PBEsol gives Pt3PdFe4 (space group P4mm) an enthalpy of formation of -0.13 eV atom⁻¹.

PBEsol gives Cl8 Hg2 K2 Pd1 (space group C2/m) (remark: doubtful) a me* of 1.42 m₀.

PBEsol predicts that Cu1 Hf5 Mn4 (space group P4/mmm) ([110] axis strained uniaxially by -2.4%) has a lattice constant a of 3.113 Å, a c-axis length of 15.90 Å, a mass density of 12.68 g/cc, an avg. NN distance rNN of 2.661 Å, a distance from manganese to the closest atom in its first coordination shell of 2.622 Å and a maximum first-shell bond length around manganese of 2.750 Å.

SCAN predicts that Cl6 Co1 Cr1 (space group R-3) (remark: doubtful: it includes the strain energy of another functional's geometry) has an enthalpy of formation of -1.09 eV atom⁻¹.

r2SCAN predicts that Cu3 Ga2 Pt2 (space group R3m) (+3% [0001] uniaxial strain, lateral dimensions fixed) has a DOS near EF (about ±0.2 eV) of 0.393 states/eV per atom, a strain energy Es of 9.883 meV atom⁻¹ and a σ (uniaxial, tension positive) of 7.426 GPa.

vdW-DF2 predicts that Hf2 S6 V1 (space group R-3) (at p = 1 GPa) (remark: doubtful) has a DOS near EF (about ±0.2 eV) of 0.509 states/eV per atom.

PBEsol+SOC predicts that manganese ditelluride (MnTe2) (space group Pnnm) has a magnetic moment of 0.00 μ_B/atom.

PBEsol gives Ti4Mn2Rh4Au2Al3Ga (space group Fmm2) (-3% uniaxial strain along [010]) a calculated band gap Eg of 0.00 eV.

r2SCAN gives Hg1 Pb2 S1 Se2 (space group Cmc21) a VRH shear modulus G of 13.54 GPa, an E_Hill of 34.12 GPa, a Hill-averaged Poisson ratio of 0.261, a polycrystalline longitudinal elastic wave velocity vl of 2.320 km/s and a shear sound speed (polycrystalline) of 1.320 km/s.

LDA gives C3 Nb1 Ta3 W2 (space group P3m1) (P3m1 ordered phase, 12% dissimilar pairs) (remark: doubtful: it includes the strain energy of another functional's geometry) a ΔE relative to the P3m1 ordered structure (0% unlike pairs) of -8.565 meV atom⁻¹.

r2SCAN+D3(BJ) gives C5H4F2OS2 (space group C2/c) (remark: doubtful) a me* of 2.19 m₀.

MACE-MPA-0 (machine-learned potential) gives Cu2 Ga1 Ni3 (space group Cmmm) ([001] axis strained uniaxially by +1%) a mean atomic volume of 11.7 Å³/atom.